First-principles data

Bi2 Li1 O6 Ru1 (space group R3), neutral Bi vacancy (V_{Bi}) (site 1 of 2), 30-atom supercell by r2SCAN (remark: not the ground state) → average displacement of first-nearest-neighbor atoms away from the defect site 0.236 Å, displacement d_max of the most displaced host atom 0.719 Å
Bi1 O3 Sc1 (space group P2₁/c), (001) surface, slab thickness = 11.3 Å by HSEsol+SOC → calculated lowest direct band-gap energy E_dir 3.921 eV